GaBP2 (P3m1), (11-20) surface, 5.2 Å film by PBE+D4 (remark: doubtful: it includes the strain energy of another functional's geometry) -> surface energy 0.95 J/m2
ordered W0.75Mo0.25Si2 (Cmmm), Al-on-Si substitution (next to 1 Mo, 5 Si and 4 W), 1 of 24 replaced by r²SCAN -> density of states within about 0.4 eV of the Fermi level 0.134 states/eV per atom
MoN (P63/mmc), Cr-on-Mo substitution (site 1 of 2), 1 of 16 replaced by r²SCAN (remark: doubtful) -> density of states within about 0.4 eV of the Fermi level 0.436 states/eV per atom
Zn3S2Se (R3m), (11-20)-oriented surface, slab thickness = 7.7 Å by GGA-PBEsol -> mean distance to the nearest neighbour 2.290 Å, distance between the film's outermost nuclei 6.376 Å, shortest distance between two atoms 2.242 Å